First-principles data

Compound	Case	Method	Remark	Intensity-weighted band centre (harmonic) [cm-1]
α-cristobalite SiO$_2$(101) slab bearing 4.9 single silanols (≡Si-OH) per square nanometer of surface	band of the C-C stretch of CH2 bonded to C and N (2 modes per cell) at the reacting site after the step O-H* + SiMe3(NC4H8) → O-SiMe2(NC4H8)* + CH4, simulation cell of 1.6 nm²	PBEsol	such values missed their lab check in r2SCAN+rVV10; the product may have lower forms	958